Simulation summary

| Compound | System | Method | Remark | Result |
|---|---|---|---|---|
| atomic O adsorbed on Si-terminated hexagonal MoSi2(10-11) | - | rev-vdW-DF2 | - | d(O_ads–Si_surf), shortest 1.67 Å |
| hexafluoroacetylacetone (enol) adsorbed on bare NiSi(010), in the setting Pnma, whose b is the shortest axis | coverage 0.89 per nm², intact | vdW-DF2 | the thin slab distorts; the surface is metastable, as it has a lower form | length of the shortest adsorbate-to-surface O-Si bond 1.80 Å |
| MeCHO adsorbed on amorphous Si3N4 with 4.3 NH2 and 4.3 NH per nm² | coverage 0.86 per nm², intact | r2SCAN+rVV10 | one small patch, and a learned potential made the glass; the surface is metastable, as it has a lower form; at best metastable, as a reacted form is lower in r2SCAN+rVV10 | length of the shortest adsorbate-to-surface O-Si bond 1.76 Å; length of the shortest adsorbate-to-surface C-N bond 1.53 Å; largest C-O bond length change, adsorbed minus free molecule 0.191 Å; largest C-H bond length change, adsorbed minus free molecule -0.020 Å; largest change in d(C–C) from the free to the adsorbed molecule 0.017 Å |
| H₂O adsorbate on an unpassivated Si₀.₅Ge₀.₅(100) substrate, p(2×2) buckled-dimer reconstruction | coverage 0.82 per nm², intact | r2SCAN+rVV10 | one random arrangement of the alloy | length of the shortest adsorbate-to-surface O-Si bond 1.97 Å; largest O-H bond length change, adsorbed minus free molecule 0.025 Å |
| CH₃O/C49-TiSi₂(021) (Si-terminated, a < c < b) | - | rev-vdW-DF2 | - | d(O_ads–Si_surf), shortest 1.74 Å; d(O_ads–Ti_surf), shortest 2.12 Å; C–H bond length in the adsorbate 1.10 Å; C–O bond length in the adsorbate 1.44 Å |
| CO2 adsorbed on Si-terminated CoSi2(111) precovered with 3.6 CO per nm² | 1.12 nm² cell | rev-vdW-DF2 | - | d(O_ads–Si_surf), shortest 1.82 Å; d(C_ads–Co_surf), shortest 1.87 Å; d(C_ads–Si_surf), shortest 2.23 Å; O–C bond length in the adsorbate 1.31 Å |
| COOH/RuSi(110) (CsCl-type, Ru/Si-terminated) | - | rev-vdW-DF2 | - | d(O_ads–Si_surf), shortest 1.84 Å; d(C_ads–Ru_surf), shortest 2.03 Å; length of the longest O-C bond within the adsorbed species 1.33 Å; O–H bond length in the adsorbate 0.98 Å |
| adsorbed PO on Si-terminated NiSi₂(111) | - | rev-vdW-DF2 | - | d(O_ads–Si_surf), shortest 1.72 Å; d(P_ads–Ni_surf), shortest 2.34 Å; d(P_ads–Si_surf), shortest 2.47 Å; O–P bond length in the adsorbate 1.69 Å |